DFT results

the reaction HCOOH* → COOH* + H* on Ru(0001) precovered with 5.9 CO per nm² (1.02 nm² cell) was studied in harmonic transition-state theory on optB88-vdW//rev-vdW-DF2 (remark: the same calculation in rev-vdW-DF2 missed its lab check on clean surfaces' barriers; the barrier may be too high, as the path starts above the reactants' lowest state; any barrier to entering the layer is left out), where its decadic logarithm of the reactive sticking coefficient at 300 °C in the absence of blocking by the layer equals -0.4.
(CH3)2NNH2* dissociation into N(CH3)2* and NH2* on Mo(110) with 1.8 preadsorbed CH2CHCHCH2 per nm² (1.12 nm² cell) was studied in harmonic transition-state theory on r2SCAN+rVV10//rev-vdW-DF2 (remark: the same calculation in rev-vdW-DF2 missed its lab check on clean surfaces' barriers; the layer has a lower arrangement that the search missed; any barrier to entering the layer is left out; may be too fast, as any rise to the separated fragments isn't counted), where its decadic logarithm of the reactive sticking coefficient at 300 °C in the absence of blocking by the layer equals 0.0.